First-principles data

Calculations on Hf0.75Zr0.25O2, tetragonal, S.G. P42/nmc, 6.25% of cation sites occupied by Ge (relaxed lattice parameters and positions (zero stress), one Hf23Zr7Ge2O64 SQS, no configurational averaging) with r²SCAN+rVV10 (remark: the tetragonal cell is distorted, and is tetragonal only on average; the cell is held, and may deform if free) yield an effective polar phonon frequency of 198 cm-1.